DFT results

[HSE06] IrPtSi (space group P4/nmm), same cell size and shape as PtNiSi: D(E) averaged from about 0.2 eV below to about 0.2 eV above EF = 0.281 states/eV per atom
[HSE06] Zr3CuPtNiAl3 (space group P-6) (remark: doubtful: the average over energy may be far from the value at the Fermi level itself, and can even change the other way): D(E) averaged from about 0.2 eV below to about 0.2 eV above EF = 0.374 states/eV per atom
[r2SCAN+rVV10] BaPdNiSi (space group R3m): D(E) averaged from about 0.2 eV below to about 0.2 eV above EF = 0.615 states/eV per atom, mean magnitude of the group velocity on the Fermi surface = 5.223 10⁵ m/s
[PBEsol] ZrCu2Ga (space group Fm-3m): D(E) averaged from about 0.2 eV below to about 0.2 eV above EF = 0.294 states/eV per atom, mean magnitude of the group velocity on the Fermi surface = 7.504 10⁵ m/s, G_VRH = 41.12 GPa, Young's modulus (Voigt–Reuss–Hill average) = 112.7 GPa, C11 = 177.1 GPa, C12 = 127.9 GPa